compound  symmetry  case  theory  remark  electron affinity χ [eV]  experiment
silver carbonate (Ag2CO3)  P2_1/m, monoclinic  (001) face, 15.0 Å film  HSE06@PBE  -  5.15  -
silica (SiO2)  Cc, monoclinic  (010) face, 4.4 Å film  PBE0@PBE  -  2.02  SiO2 (amorphous): electron affinity 0.9 eV (300 K, approximate)
BiSnSbTe4  R3m, rhombohedral  isolated sheet, 1 layer  DFT-HSE06  doubtful  4.21  -
Ge2Si  Cmcm, orthorhombic  (001) face, 13.1 Å film, hydrogen-capped  DFT-PBE  -  3.98  -
CdI2-type platinum diselenide  -  isolated sheet, 2 layers  PBE+D3(BJ)  -  4.57  -
monoclinic zirconia  P2_1/c, monoclinic  (010) face, 5.2 Å film  DFT-PBE  -  1.67  ZrO2 (phase not stated): electron affinity 2.07 eV
theta-alumina  -  (100) face, 11.5 Å film  DFT-PBEsol  -  2.58  Al2O3 (phase not stated): electron affinity 1.92 eV
hexagonal perovskite cesium magnesium chloride  -  (11-20) face, 11.2 Å film  HSE06@PBE  -  1.94  -
AlGa2P2As  Imm2, orthorhombic  (010) face, 7.8 Å film  RPBE  -  4.06  -
Cd2SSe  P3m1, trigonal  (11-20) face, 6.4 Å film  revPBE+D3(BJ)  -  3.91  -
β-tin nitride  -  (0001) face, 6.9 Å film  DFT-PBE  -  5.55  -
β-NaFeO2-type zinc germanium nitride  -  (100) face, 13.5 Å film  DFT (LDA)  -  4.62  -
SnGeSeTe  Pmc2_1, orthorhombic  isolated sheet, 2 layers  rev-vdW-DF2  doubtful  3.69  -
Zn2Mg3O5  I4/mmm, tetragonal  (110) face, 8.5 Å film  B3LYP  -  1.89  -
zinc-blende cadmium telluride  F-43m, cubic  (110) face, 9.3 Å film  LAK  -  3.73  CdTe (cubic, F-43m): electron affinity 4.28 eV
Ga2In3As4Sb  Imm2, orthorhombic  (100) face, 4.2 Å film  DFT-PBEsol  -  3.98  -
SnZrS4  P2/m, monoclinic  isolated sheet, 1 layer  PW91  -  6.43  -
IGZO (InGaZnO4)  R3m, rhombohedral  (11-20) face, 5.0 Å film  DFT-PBEsol  -  4.68  -
ZrSiN2F2  -  (010)-oriented film, about 7 Å thick (on the ordered crystal's own axes), with Br for the outermost F  PW91  -  3.02  -
tetragonal barium tetrafluorostannate  -  isolated sheet, 2 layers  PBE0@PBE  -  1.49  -
CdPbS2  Pmn2_1, orthorhombic  (100) face, 3.9 Å film  DFT-HSE06  -  3.43  -
Ga5In3Se8  -  isolated sheet  PBE0@PBE  -  3.43  -
SnGeO4  I-4m2, tetragonal  (100) face, 5.9 Å film  RPBE  -  4.80  -
CdMgSSe  P3m1, trigonal  (11-20) face, 8.3 Å film  DFT-PBE  -  3.89  -